First-principles data

formula; space group; case; theory; remark; result
HfZrO4; Pc; N on O's site next to Si on Hf's site, polar orthorhombic phase, Hf and Zr in alternate (001) planes, charge +2, spin 1/2, on the O site with 2 Hf and 2 Zr at a mean 2.19 Å, about C1 symmetry, nucleus: Si with 3 O at 1.64 to 1.66 Å and 1 N at 1.81 Å, part of the defect, 1.81 Å from the atom with the most spin; PBEsol on HSE06 geometries; the isotropic part lacks core polarization; "isotropic ²⁹Si hyperfine coupling a 22.0 MHz; axial ²⁹Si hyperfine coupling b (A∥ = a + 2b) 0.65 MHz"
amorphous-phase Ga2O3; -; "O atom (bonded to 3 Ga; 3.46 Å from the defect) at interstitial H (charge +1; as a hydroxyl; nearest metals Ga at 2.4 Å, Ga at 2.5 Å, Ga at 3.0 Å, Ga at 3.1 Å and Ga at 3.2 Å)"; LAK on r2SCAN geometries; "such values missed their lab check; a learned potential made the glass"; quadrupole coupling C_Q of ¹⁷O 4.58 MHz
borosilicate glass with four B to 15 Si (modelled as Si30B8O72); -; reaction Si-O + H2 → Si-H + H-O of one molecule with one Si-O bond, at one 1.63 Å bond picked for a low transition state and for a low product, with the attacked Si bonded to 4 O, and the leaving O to 1 B and 1 Si at an angle of 137° to the bond; r2SCAN on r2SCAN+rVV10 geometries; "the same calculation in r2SCAN+rVV10 missed its lab check on reaction energies; the glass is a bond-switching model"; reaction energy (from the free gas and the empty glass, negative if favourable) 0.59 eV
CH(SiH2)CHCHCHCH ring adsorbed on the silicon-terminated (210) face of HfSi (axes ordered b < c < a); -; -; rev-vdW-DF2; -; "Si-C bond length within the adsorbate 1.95 Å; longest C-C bond length within the adsorbate 1.54 Å"